Simulation summary

We ran PBEsol on the (11-20) surface of CuInPI (space group R3m) (6.2 Å film) and found that its electron affinity χ is 4.10 eV.